Computed values

Task: estimate the HISS result for monoclinic AgBiZn in C2/m (+2.4% equibiaxial strain in (010), other strain components zero).
Answer: near-Fermi-level density of states (DOS, window half-width ≈ 0.2 eV) 0.184 states/eV per atom, strain-induced change in total energy 4.610 meV per atom and average in-plane normal stress (+ tensile, − compressive) 1.193 GPa

Q: What does HSEsol give for monoclinic Ge₂La₃Sn₄ in C2/m?
A: The near-Fermi-level density of states (DOS, window half-width ≈ 0.2 eV) is 0.371 states/eV per atom.

Task: estimate the optB88-vdW result for orthorhombic CdCsLuS₃ in Cmcm.
Answer: CBM effective mass 0.30 m_0

Task: estimate the LDA result for Ga in Im-3m.
Answer: near-Fermi-level density of states (DOS, window half-width ≈ 0.2 eV) 0.398 states/eV per atom and mean Fermi velocity ⟨vF⟩ 16.20 10⁵ m/s

Q: What does r²SCAN give for tetragonal BCu₂InTe₄ in I4̄?
A: The calculated electronic band gap is 1.04 eV.

Q: What does r²SCAN give for rhombohedral Si₂Sn₃ in R3m?
A: The enthalpy of formation is 0.14 eV atom⁻¹.

Task: estimate the r²SCAN result for trigonal CoMoNb in P3m1.
Answer: enthalpy of formation 0.34 eV atom⁻¹

Task: estimate the GGA-PBEsol result for KPF6 in R-3 (+3.6% shear strain between [0001] and [11-20]).
Answer: hole effective mass (harmonic mean over directions) 4.803 m_0, strain-induced change in total energy 0.398 meV per atom and shear component of the stress tensor 0.257 GPa